Crystal	Space group	Method	Mean atomic volume [Å^3/atom]
AlPdHf<sub>4</sub>	I422, No. 97	AM05	19
Ga<sub>2</sub>Fe	Fddd, No. 70	LDA	12
ScAlGe	I4/mmm	SG4	18
ordered Sr<sub>0.5</sub>Ca<sub>0.5</sub>SnTe<sub>1.5</sub>S<sub>0.5</sub>	Pm, No. 6	HSE06	33